Simulation summary

We ran HSE06 on Ir2InGa (110) (P4/mmm) (6.3 Å thick) and found that its computed energy band gap is 0.00 eV. When CuInSn (P42/mmc) is calculated with HSE12, the computed energy band gap is 0.00 eV. We ran HSE12 on Zn3TeSe2 (I212121) and found that its computed energy band gap is 1.81 eV. We ran HSE06 on Ag2TeS (100) (Cmc21) (8.9 Å thick) and found that its computed energy band gap is 1.61 eV. We ran LDA on BaCa4Te2Se3 (Cm) and found that its computed energy band gap is 1.52 eV. We ran HSE06 on TiMo2Si3Ge3 (C2) and found that its computed energy band gap is 0.00 eV. We ran HSE06 on BaPd4Ge4 (001) (I4/m) (9.5 Å thick) and found that its computed energy band gap is 0.00 eV. When Ba4N2HBr (R-3m) is calculated with r²SCAN, the computed energy band gap is 1.35 eV. We ran HSE03 on Hf2Ga2Al (100) (Fdd2) (4.7 Å thick) and found that its computed energy band gap is 0.00 eV. When NbVMo2 (110) (Fm-3m) (4.4 Å thick) is calculated with HSE06, the computed energy band gap is 0.00 eV. We ran HSE06 on cobalt monosilicide (001) (P21/c) (9.0 Å thick) and found that its computed energy band gap is 0.00 eV. We ran HSE06 on Ti2Ir2SiGe (Pmn21) and found that its computed energy band gap is 0.00 eV. We ran HSE03 on dimagnesium tricarbide (010) (C2/m) (7.0 Å thick) and found that its computed energy band gap is 2.14 eV. When Ag8Si (C2/m) is calculated with AM05, the computed energy band gap is 0.00 eV. We ran LDA on MgY2Zn2Cd2 (C2/m) and found that its computed energy band gap is 0.00 eV. We ran sX-LDA on K3Au3As2 (R-3m) and found that its computed energy band gap is 1.53 eV.